First-principles data

Mn2As in P4/nmm | DFT (PBE) | net magnetic moment μ 0.00 μB/atom
Ru$_4$PtCu$_4$Al$_3$ in Cm, #8, +1% biaxial strain parallel to (001) | DFT (PBE) | net magnetic moment μ 0.06 μB/atom
manganese thiophosphate, 2D sheet | DFT (r2SCAN) (remark: not the ground state) | net magnetic moment μ 1.00 μB/atom
TiCrN2 in P2/m, +1.5% shear strain between [001] and [010] | DFT (PBEsol) | net magnetic moment μ 0.54 μB/atom
Mn2Te3 in R-3c, +1.6% biaxial strain in the (0001) plane, other dimensions held | DFT (r2SCAN) | net magnetic moment μ 0.00 μB/atom
WVO4 in P-421m | DFT (PBE) | net magnetic moment μ 0.12 μB/atom
CdMnTe2 in Cm, +3.6% uniaxial strain along [010] | r²SCAN0 | net magnetic moment μ 0.00 μB/atom
CoNiO4, sheet, -2% uniaxial strain along a shortest lattice vector | DFT (PBEsol) | net magnetic moment μ 0.17 μB/atom
GdYbAl$_2$O$_6$ in P$\bar{3}$m1, #164, pressure: 2.5 GPa | DFT (PBEsol) (remark: 4f moments left out) | net magnetic moment μ 0.70 μB/atom
La2NiS4 in I4/mmm | DFT (PBE) | net magnetic moment μ 0.14 μB/atom
MnAl$_2$Te$_4$ in I$\bar{4}$2m, #121, strained +5.4% in shear between [001] and [100] | DFT (PBE) | net magnetic moment μ 0.00 μB/atom
K2VTa6O18 in C2/m | PBE+U | net magnetic moment μ 0.04 μB/atom
BaMnSb$_2$ in I4/mmm, #139, pressure: 2 GPa | DFT (PBEsol) | net magnetic moment μ 0.00 μB/atom
rocksalt gadolinium monobismuthide, +0.8% biaxial strain parallel to (111) | DFT (PBEsol) | net magnetic moment μ 3.49 μB/atom
Sr2Fe2OS2F2 in I4/mmm | DFT (PBEsol) (remark: doubtful) | net magnetic moment μ 0.73 μB/atom
potassium tetrafluorocuprate(II) in Fmmm, #69 | DFT-LDA (remark: not the ground state) | net magnetic moment μ 0.00 μB/atom